Q: What does r2SCAN+rVV10 give for BaBiSb in P21/m, no. 11?
A: The electrons per atom (filled shells, Sb 5s) is 1.8, the band centre from the Fermi level (filled shells, Sb 5s) is -9.42 eV, the electrons per atom (filled shells, Sb 5p) is 3.9 and the band centre from the Fermi level (filled shells, Sb 5p) is -2.76 eV.